Computed values

Q: What does HSE06 give for the Ge–vacancy complex (Ge_Al–V_N) in wurtzite aluminum nitride (charge -3, spin 1/2, about Cs symmetry, nucleus: N with 4 Al at 1.80 to 2.14 Å, 3.0 Å from the atom with the most spin)?
A: The isotropic ¹⁴N hfcc is 4.93 MHz, the nitrogen-14 anisotropic hyperfine parameter (A∥ − a)/2 is 1.08 MHz, the ¹⁴N nuclear quadrupole coupling constant is -0.52 MHz, the ηQ is 0.01, the Voronoi spin population of the atom is 0.022 electrons and the atomic s spin population ρs (PAW sphere) is 0.002 electrons.

Task: estimate the r²SCAN on HSE06 geometries result for In on Ga's site next to Zn on Ga's site in wurtzite GaN [P63mc] (charge 0, spin 1/2, about Cs symmetry, nucleus: N with 3 Ga at 1.94 to 1.95 Å and 1 Zn at 2.13 Å, with the most spin) (remark: in a test radical the isotropic part was over 25% off the all-electron value).
Answer: isotropic ¹⁴N hfcc 20.5 MHz and nitrogen-14 anisotropic hyperfine parameter (A∥ − a)/2 14.1 MHz

Task: estimate the HSE06 result for the C–C complex (C_B–C_N) in h-boron nitride [No. 194] (at the measured lattice, charge -1, spin 1/2, about C2v symmetry, nucleus: N with 1 C at 1.42 Å and 2 B at 1.44 to 1.46 Å, 1.42 Å from the atom with the most spin, mean of 2 alike).
Answer: isotropic ¹⁴N hfcc -6.78 MHz, nitrogen-14 anisotropic hyperfine parameter (A∥ − a)/2 0.08 MHz, ¹⁴N nuclear quadrupole coupling constant 1.79 MHz, ηQ 0.18, Voronoi spin population of the atom 0.009 electrons and atomic s spin population ρs (PAW sphere) -0.003 electrons